Calculations on the neutral V$_\text{N}$ defect in Nb$_2$CN [Pmm2] (32-atom supercell, referenced to the pure elements) with PET-MAD-S 1.6 (machine-learned potential) yield an energy of formation of 3.75 eV.